First-principles data

VSnS4, two-dimensional structure, biaxially strained in plane by -0.75% / LDA / total magnetic moment per atom 0.00 Bohr magnetons per atom
trigonal Cu2MnN2 [No. 164] / r2SCAN / total magnetic moment per atom 0.57 Bohr magnetons per atom
PtCo2NiB2 [Cm], on the lattice of MnCo2NiB2 / BLYP / total magnetic moment per atom 0.06 Bohr magnetons per atom
tetragonal SrFeCO2 [No. 123], uniaxial strain ε = +0.75% along [001] / PBEsol / total magnetic moment per atom 0.34 Bohr magnetons per atom
cubic MnSe2 [No. 227], cell parameters taken from MnS2 / r2SCAN / total magnetic moment per atom 1.00 Bohr magnetons per atom; vs lab value: MnSe2 (P-3m1): saturation moment per atom = 1.3 μB (monolayer, film, approximate, MBE-grown on GaSe-seeded GaAs)
tetragonal LiPtNiF6 [No. 102] / PBE+U / total magnetic moment per atom 0.11 Bohr magnetons per atom
rhombohedral SrTi2HfO6 [No. 155] / r2SCAN / total magnetic moment per atom 0.19 Bohr magnetons per atom
SrMn2As2 [P-3m1], +0.8% biaxial strain in the (0001) plane / PBE / total magnetic moment per atom 0.00 Bohr magnetons per atom
hexagonal CsTiBr3 [No. 194] / r2SCAN (remark: doubtful: the k-mesh, or the interpolation on it, may be too coarse) / total magnetic moment per atom 0.40 Bohr magnetons per atom
cubic AgCuCoSn [No. 216], cell parameters taken from AgCuAuSn / LDA / total magnetic moment per atom 0.18 Bohr magnetons per atom
cubic Fe4Co3Pt [No. 229] / r²SCAN+rVV10 / total magnetic moment per atom 2.30 Bohr magnetons per atom
cubic Co3PbN [No. 221] / PBEsol / total magnetic moment per atom 0.59 Bohr magnetons per atom